r2SCAN+rVV10 with HSE06 band edges run on monoclinic ZnWO4(111)/monoclinic InTaO4(11-1) interface finished: valence band lineup (ZnWO4 measured from InTaO4) = 0.156 eV, conduction band lineup (ZnWO4 measured from InTaO4) = -0.855 eV
r2SCAN+rVV10 run on rhombohedral Ba2BiSbO6(0001)/hexagonal WS2(0001) finished: W_sep = 0.276 J m⁻², shortest film–substrate distance = 3.20 Å, interface dipole barrier = -0.102 eV
r2SCAN+rVV10 with HSE06 band edges run on Pm-3m TbHg(100) on F-43m ZnSe(100) (remark: this method failed a lab check: a barrier's change between two metals on one substrate; 4f levels left out) finished: ΦBn = 0.899 eV, ΦBp = 1.44 eV
r2SCAN+rVV10 run on tetragonal BiOCl(001)/monoclinic ZrSe3(001) finished: W_sep = 0.234 J m⁻², shortest film–substrate distance = 3.51 Å, interface dipole barrier = 0.127 eV